First-principles data

1. non-crystalline InGaZnO4 formed by cooling at 270 kelvin per picosecond, Zn atom (bonded to 5 O; 3.30 Å from the defect) at an O vacancy holding one H (charge -1; as H on metal; the missing O was bonded to 1 In, 1 Ga and 2 Zn; nearest metals Ga at 1.9 Å, Zn at 2.1 Å, In at 2.3 Å, Ga at 2.4 Å and Zn at 2.5 Å): r2SCAN (remark: not checked against measurements; a learned potential made the glass; metals trap two of the electrons, and in HSE06 such forms are almost never as stable as charge +1; without the cell's charged background, about 0.2 eV higher per unit of positive charge; with the core hole its sign may differ) initial-state Zn 1s binding-energy shift (relative to its element's mean in the defect-free film) -0.17 eV, initial-state Zn 1s binding-energy shift (relative to the same atom without the defect) 0.15 eV